Formula  Symmetry  Case  Method  Remark  E_surf [J/m²]
ilmenite-type ZnGeO3  R-3  (10-11) surface, 16.5 Å film  r2SCAN+D3(BJ)  -  1.80
ScMoO2  R-3m  (10-10) surface, 3.5 Å film  HISS  doubtful: it includes the strain energy of another functional's geometry  1.45
Mg₂IrSi₂  P4/mbm  (100) surface plane, 6.2 Å film  HSE12s+SOC  doubtful: it includes the strain energy of another functional's geometry  1.63
SrAg₅In  I4̄m2  (100) surface plane, 10.8 Å film  BEEF-vdW  doubtful: it includes the strain energy of another functional's geometry  0.68